With LAK on r2SCAN geometries, we obtain for an O atom (bonded to 1 Ga and 3 Zn; 3.69 Å from the defect) at interstitial H (charge +1; as a hydroxyl; nearest metals Zn at 2.2 Å, Ga at 2.4 Å, In at 2.7 Å, Ga at 2.8 Å and In at 2.9 Å) in amorphous InGaZnO₄ (remark: such values missed their lab check; a learned potential made the glass) a quadrupole coupling C_Q of ¹⁷O of -1.38 MHz.